DFT results

r2SCAN+rVV10 gives Pmmn Ag3Sn(001) on Fm-3m MgO(100) (remark: this method failed a lab check: work of separation) an interfacial work of separation of 0.58 J/m2.